Computed values

r²SCAN predicts that YMgIr (No. 189) has a plasma frequency of 3.14 eV, a root-mean-square Fermi velocity of 4.37 ×10⁵ m/s, a bulk resistivity × electron mean free path of 23.7 ×10⁻¹⁶ Ω m², a lowest Drude plasma frequency of 3.11 eV, an ωp,max of 3.19 eV and a ρλ product along the best axis of 23.3 ×10⁻¹⁶ Ω m².
r²SCAN gives Ca2Ni4IrSb3 (P-4m2) a plasma frequency of 3.64 eV, a root-mean-square Fermi velocity of 3.57 ×10⁵ m/s, a bulk resistivity × electron mean free path of 14.8 ×10⁻¹⁶ Ω m², a lowest Drude plasma frequency of 2.03 eV, an ωp,max of 4.22 eV and a ρλ product along the best axis of 11.1 ×10⁻¹⁶ Ω m².
r²SCAN gives La₅Sn₂Ge (No. 55) a plasma frequency of 1.45 eV, a root-mean-square Fermi velocity of 2.25 ×10⁵ m/s, a bulk resistivity × electron mean free path of 58.9 ×10⁻¹⁶ Ω m², a lowest Drude plasma frequency of 1.05 eV, an ωp,max of 1.64 eV and a ρλ product along the best axis of 47.8 ×10⁻¹⁶ Ω m².
r²SCAN predicts that Sc₂HfPt₃ (No. 71) has a plasma frequency of 3.88 eV, a root-mean-square Fermi velocity of 4.53 ×10⁵ m/s, a bulk resistivity × electron mean free path of 16.6 ×10⁻¹⁶ Ω m², a lowest Drude plasma frequency of 2.32 eV, an ωp,max of 5.09 eV and a ρλ product along the best axis of 10.6 ×10⁻¹⁶ Ω m².
r²SCAN gives RhPt3B2 (Pm) a plasma frequency of 5.23 eV, a root-mean-square Fermi velocity of 6.64 ×10⁵ m/s, a bulk resistivity × electron mean free path of 12.7 ×10⁻¹⁶ Ω m², a lowest Drude plasma frequency of 4.18 eV, an ωp,max of 6.07 eV and a ρλ product along the best axis of 9.74 ×10⁻¹⁶ Ω m².
r²SCAN gives LaAu2Zn3 (P6/mmm) a plasma frequency of 5.39 eV, a root-mean-square Fermi velocity of 6.51 ×10⁵ m/s, a bulk resistivity × electron mean free path of 12.1 ×10⁻¹⁶ Ω m², a lowest Drude plasma frequency of 5.04 eV, an ωp,max of 6.04 eV and a ρλ product along the best axis of 10.7 ×10⁻¹⁶ Ω m².
r²SCAN gives Ba2Pd4Zn3Ga (P-4m2) a plasma frequency of 3.74 eV, a root-mean-square Fermi velocity of 4.82 ×10⁵ m/s, a bulk resistivity × electron mean free path of 19.1 ×10⁻¹⁶ Ω m², a lowest Drude plasma frequency of 2.55 eV, an ωp,max of 4.20 eV and a ρλ product along the best axis of 15.4 ×10⁻¹⁶ Ω m².
r²SCAN gives BaLaMg₁₀ (No. 47) a plasma frequency of 3.41 eV, a root-mean-square Fermi velocity of 4.66 ×10⁵ m/s, a bulk resistivity × electron mean free path of 21.2 ×10⁻¹⁶ Ω m², a lowest Drude plasma frequency of 2.86 eV, an ωp,max of 4.21 eV and a ρλ product along the best axis of 14.6 ×10⁻¹⁶ Ω m².
r²SCAN gives Hf₄GeAs₇ (No. 6) a plasma frequency of 2.61 eV, a root-mean-square Fermi velocity of 5.24 ×10⁵ m/s, a bulk resistivity × electron mean free path of 40.4 ×10⁻¹⁶ Ω m², a lowest Drude plasma frequency of 0.99 eV, an ωp,max of 3.42 eV and a ρλ product along the best axis of 24.6 ×10⁻¹⁶ Ω m².
r²SCAN predicts that Mg₂Rh₅SnP₂ (No. 127) has a plasma frequency of 4.18 eV, a root-mean-square Fermi velocity of 5.37 ×10⁵ m/s, a bulk resistivity × electron mean free path of 17.1 ×10⁻¹⁶ Ω m², a lowest Drude plasma frequency of 2.52 eV, an ωp,max of 6.31 eV and a ρλ product along the best axis of 8.03 ×10⁻¹⁶ Ω m².
r²SCAN predicts that TiVPd₁₄ (No. 123) has a plasma frequency of 4.01 eV, a root-mean-square Fermi velocity of 2.99 ×10⁵ m/s, a bulk resistivity × electron mean free path of 10.8 ×10⁻¹⁶ Ω m², a lowest Drude plasma frequency of 3.42 eV, an ωp,max of 4.28 eV and a ρλ product along the best axis of 9.65 ×10⁻¹⁶ Ω m².
r²SCAN gives Ca5Ga2Si (I4/mcm) a plasma frequency of 1.91 eV, a root-mean-square Fermi velocity of 2.42 ×10⁵ m/s, a bulk resistivity × electron mean free path of 36.5 ×10⁻¹⁶ Ω m², a lowest Drude plasma frequency of 1.66 eV, an ωp,max of 2.02 eV and a ρλ product along the best axis of 33.6 ×10⁻¹⁶ Ω m².